Computed values

According to r²SCAN, an H atom (neighbours Ga at 1.64 Å (which has 3 O), In at 2.20 Å (5 O); nearest O at 2.59 and 2.75 Å) at an O vacancy holding one H (charge 0; as H on metal; the missing O was bonded to 1 In and 2 Ga; nearest metals Ga at 1.7 Å, Ga at 1.9 Å, In at 2.4 Å, Ga at 3.4 Å and Zn at 3.5 Å) in amorphous indium gallium zinc oxide with an atomic ratio of In:Ga:Zn = 1:4:1 (remark: a learned potential made the glass; it may ionize in a larger cell; this form is never the stable one in HSE06) has an integrated s spin density within the atom's PAW sphere of 0.027 electrons. At the LAK on r2SCAN geometries level, an O atom (neighbours Ga at 1.88 Å (which has 4 O), Ga at 1.91 Å (4 O), In at 2.19 Å (4 O); 2.44 Å from the defect) at an O vacancy holding one H (charge 0; as H on metal; the missing O was bonded to 3 In; nearest metals In at 2.1 Å, In at 2.2 Å, In at 2.3 Å, Ga at 3.0 Å and Zn at 3.4 Å) in amorphous indium gallium zinc oxide with an atomic ratio of In:Ga:Zn = 4:2:3 (remark: a learned potential made the glass; it may ionize in a larger cell; this form is never the stable one in HSE06) shows an integrated s spin density within the atom's PAW sphere of 0.011 electrons and a p component of the local spin magnetization in the PAW sphere of 0.053 electrons.